DFT results

According to r²SCAN, Y4Co2InGe4 (space group #12) has an elastic modulus c44 of 79.1 GPa, an elastic modulus c55 of 50.8 GPa, an elastic modulus c66 of 69.4 GPa, an elastic modulus c15 of -12.5 GPa, an elastic modulus c25 of 10.4 GPa and an elastic modulus c35 of 3.6 GPa.
According to r²SCAN, ZrAl2Si (space group #119) has an elastic modulus c11 of 218 GPa, an elastic modulus c12 of 88.5 GPa, an elastic modulus c13 of 46.9 GPa, an elastic modulus c33 of 250 GPa, an elastic modulus c44 of 86.4 GPa and an elastic modulus c66 of 124 GPa.